Computed values

Within PET-OMat-S (machine-learned potential), BaPdBi2 (Cmcm) (remark: without LO-TO splitting) is found to have a highest-frequency Γ mode without LO–TO splitting of 139 cm⁻¹. Within DFT-LDA, K3Tl2Br5 (I4/mmm) is found to have a theoretical electronic band gap of 2.51 eV. PtCo2PdNi4 (Pmmm) (+1% uniaxial strain along [100]) was studied in r2SCAN meta-GGA, where its theoretical electronic band gap equals 0.00 eV. Ni6ZnSn (P-6m2) was studied in MACE-MPA-0 (machine-learned potential), where its wavenumber of the lowest-lying optical phonon at the Brillouin zone centre (negative if imaginary) equals 98.36 cm⁻¹. Hf4ZrS6Se4 (P3m1) (at 1 GPa) was studied in r2SCAN+D3(BJ), where its volume per atom equals 22.7 Å³/atom. Within MACE-MPA-0 (machine-learned potential), In2Sc3N5 (R3m) is found to have a volume per atom of 15.3 Å³/atom. In2Ga2B4AsP7 (P1) (P1 order with 26% unlike pairs) was studied in r2SCAN meta-GGA (remark: doubtful: a label or description may not fit the structure that was computed), where its E_rel (reference: P1 ordering, 32% unlike pairs) equals 11.49 meV atom⁻¹. In3GaNAs3 (R3m) (at 4 GPa) was studied in DFT (PBEsol), where its volume per atom equals 22.5 Å³/atom.